the gas-phase reaction PtCl4 → PtCl3 + Cl was studied in PBE0-D3(BJ), where its interatomic distance from platinum to the chlorine atom of the leaving ligand in the reactant equals 2.221 Å, its Σ(Wiberg-Mayer bond orders) to the leaving ligand equals 0.72, its relaxed bond stiffness (inverse compliance) of the bond being cleaved equals 275 N/m, its total Bader charge of the departing ligand in the reactant complex equals -0.25 e and its electronic dissociation energy with fragments kept at their geometries in the reactant equals 206 kJ/mol.